1. monoclinic C2 Ca1 N2 Se2 (C2/c, #15): HSE06 theoretical minimum direct energy gap 4.16 eV, theoretical E_g^SOC 4.07 eV, crystal density 3.06 g/cc, formation energy ΔE_cp relative to the most competing phases 363 meV atom⁻¹
2. tetragonal Ag1 In1 Mg2 Te4 (I4̄2m, #121): PBEsol theoretical minimum direct energy gap 1.10 eV, theoretical E_g^SOC 0.87 eV
3. Sr4Sn3O10 (I4/mmm): HSE06 theoretical minimum direct energy gap 4.10 eV, theoretical E_g^SOC 3.62 eV
4. rhombohedral MnPSe₃ (manganese phosphorus triselenide) (R3̄, #148): HSE06 theoretical minimum direct energy gap 2.43 eV [experiment: optical gap 2.5 eV]
5. Na3SnO3(NH2) (P-1): HSE06 theoretical minimum direct energy gap 3.96 eV
6. monoclinic Bi5 Cu1 S8 (C2/m, #12): HSE06 theoretical minimum direct energy gap 0.49 eV, theoretical E_g^SOC 0.19 eV
7. alpha-Zr₂N₂S: HSE06 theoretical minimum direct energy gap 2.60 eV
8. orthorhombic Mg2 N3 P1 (Cmc2₁, #36): HSE06 theoretical minimum direct energy gap 5.78 eV